Calculated properties

When amorphous germanium-arsenic-tellurium (27 at.% Ge, 19 at.% As and 54 at.% Te) is calculated with r2SCAN with HSE06's shift (remark: a learned potential made the glass), the refractive index (1550 nm) is 4.256.